{"compound": "interstitial H near the interface of GeO2 on Ge(001)", "system": "0.8 Å into the amorphous GeO2 from interface 1, bonded to 1 O at charge +1, bonded to 1 O at charge -1", "method": "hybrid DFT (HSE06)", "remark": "one site in one model; a metastable level; includes a wider rearrangement of the stack; the H stays a proton, with its electrons on the stack's own atoms; this method missed its lab check", "thermodynamic charge-state transition energy (0/-1) from the top of the germanium valence band [eV]": 0.38, "separation of the Ge conduction-band bottom from the 0/-1 charge-state transition level, E_CBM − ε [eV]": 0.29, "thermodynamic transition level ε(0/-1) relative to the valence band maximum of amorphous GeO₂ [eV]": 3.91, "depth of the (0/-1) defect level below the conduction band edge of amorphous GeO₂ [eV]": 1.28}